HfZr3Sb2P2(11-20) surface in P3m1, 9.5 Å thin film; HSEsol (remark: doubtful: it includes the strain energy of another functional's geometry); E_surf 1.82 J/m^2